Calculated properties

| Formula | System | Functional | Remark | Result |
|---|---|---|---|---|
| ZrSSe (Se-Zr-S from the bottom) on HfSe2 bilayer in AbC CbA stacking | site letters run upward, cations lowercase and anions uppercase, layers constrained to equal in-plane lattice constants | DFT (LDA) | not checked against measurements; rough, as the gap is nearly or fully closed | energy difference relative to the AbC AcB stacking configuration 62.04 meV per unit cell; vertical separation between the closest atomic planes of neighboring layers 3.487 Å; electrostatic potential of the top vacuum region relative to the bottom one 32.6 mV |
| amorphous In-Ga-Zn-O (In:Ga:Zn = 2:1:2) | Ga atom (bonded to 4 O; 3.61 Å from the defect) at interstitial H (charge -1; as a hydroxyl; nearest metals In at 2.6 Å, In at 2.6 Å, Zn at 2.8 Å, In at 2.9 Å and Zn at 3.1 Å) | DFT-r2SCAN | such values missed their lab check; a learned potential made the glass; it may ionize in a larger cell; metals trap two of the electrons, and in HSE06 such forms are almost never as stable as charge +1 | C_Q(⁷¹Ga) 29.6 MHz; quadrupolar asymmetry parameter ηQ 0.49 |